Computed values

crystal & system & theory & Bader charge of the reacting Ti atom at the transition state [e] & Bader charge of the reacting C atom at the transition state [e] & Bader charge of the reacting H atom at the transition state [e] \\
\hline
TiN (100), bare & reaction SiMe(NMe2)3 → C7H20N3Si* + H* (by C-H scission, on the surface's metal atoms; SiMe(NMe2)3 = tris(dimethylamino)(methyl)silane), 1.16 nm² periodic slab model & r2SCAN+rVV10 & 1.82 & 0.07 & -0.23 \\